Q: What does DFT-r2SCAN give for a Pd_Ga center in cubic gallium phosphide (total magnetic moment 3 μB for q = 0 and 2 μB for q = -1) (remark: the spin is unsure; this method missed its lab check)?
A: The (0/-) defect level above the top of the valence band is 0.62 eV and the (0/-) defect level below the bottom of the conduction band is 1.23 eV.

Q: What does DFT-r2SCAN give for a Zn atom (neighbours O at 1.95, 2.08, 2.10 and 2.17 Å; H at 1.70 Å; nearest metal Ga at 2.82 Å; 1.7 Å from the defect) at an O vacancy with one H 2.9 Å away (charge -1; as H on metal; the missing O was bonded to 2 In, 1 Ga and 1 Zn; the metals nearest to the vacant site are In at 1.4 Å, Ga at 1.7 Å, In at 2.5 Å, Zn at 2.5 Å and In at 3.6 Å) in amorphous indium gallium zinc oxide with an atomic ratio of In:Ga:Zn = 3:1:1 (remark: not checked against measurements; a learned potential made the glass; metals trap two of the electrons, and in HSE06 such forms are almost never as stable as charge +1; without the cell's charged background, about 0.2 eV higher per unit of positive charge; with the core hole its sign may differ)?
A: The initial-state contribution to the Zn 1s binding energy shift from the average over Zn atoms in the defect-free film is 0.39 eV and the defect-induced initial-state shift in the Zn 1s binding energy of the same atom is 0.34 eV.

Q: What does r2SCAN+rVV10 give for the etch step (*O)2SiF2 + ClF3(g) → (*O)SiF3 + *OClF2 (ClF3 breaking the Si-O back bond; once the site has reacted with 1 HF) on amorphous SiO2 surface with a coverage of 4.1 OH/nm² (Si site with initial bond lengths Si-F 1.57, 1.58 Å and Si-O 1.60, 1.61 Å, breaking the 1.61 Å bond, 1.45 nm² cell) (remark: one patch of a glass that a learned potential made; one site of one small amorphous model; the surface is metastable, as it has a lower form)?
A: The length of the newly formed Si–F bond in the product is 1.58 Å and the length of the newly formed O–Cl bond in the product is 1.81 Å.

Q: What does rev-vdW-DF2 give for CH2CHCH adsorbed on Ni-terminated δ-Ni2Si(100) (axes b < a < c) precovered with 11.5 Si per nm² (1.05 nm² cell) (remark: the surface itself rearranges)?
A: The shortest interfacial C–Si bond, adsorbate C to surface Si is 1.86 Å, the longest C–H bond in the adsorbed species is 1.11 Å and the longest C–C bond in the adsorbed species is 1.49 Å.

Task: estimate the DFT-HSE06 result for Si on Hf's site near the interface of Hf0.5Zr0.5O2/SiO2 on Si(001) (0.8 Å into the amorphous SiO2 from interface 2, the first interface of SiO2 with Hf0.5Zr0.5O2, at a site bonded to 5 O) (remark: one site in one model; one charge is only metastable; includes a wider rearrangement of the stack; not converged with the cell's size; this method missed its lab check; includes rebonding).
Answer: ΔQ (0/-2) 25.0 amu^½ Å

Q: What does HISS give for an S vacancy plus Cl close to the interface between amorphous SiO2 and a MoS2 monolayer (1.5 Å from interface 1, on the MoS2 monolayer side) (remark: one site in one model; the same calculation in HSE06 missed its lab check)?
A: The trap energy above the valence band of 1L MoS2, +1/0 transition is 1.25 eV and the trap energy above the valence band of 1L MoS2, 0/-1 transition is 1.97 eV.

Q: What does DFT-r2SCAN give for a Zn atom (bonded to 4 O; 3.08 Å from the defect) at an O vacancy (charge 0; the missing O was bonded to 2 Ga and 1 Zn; nearest metals Ga at 1.0 Å, Ga at 2.0 Å, Zn at 2.4 Å, Zn at 3.1 Å and Zn at 3.6 Å) in amorphous indium gallium zinc oxide with an atomic ratio of In:Ga:Zn = 1:3:6 (remark: not checked against measurements; a learned potential made the glass; with the core hole its sign may differ)?
A: The initial-state contribution to the Zn 1s binding energy shift from the average over Zn atoms in the defect-free film is -0.14 eV and the defect-induced initial-state shift in the Zn 1s binding energy of the same atom is -0.09 eV.

Task: estimate the HSE06 on r2SCAN geometries result for interstitially incorporated Ti in amorphous HfAl2O5 (most stable site in each amorphous cell, cell-averaged) (remark: not checked against measurements; a learned potential made the glass).
Answer: (4+/3+) defect level above the top of the valence band 3.18 eV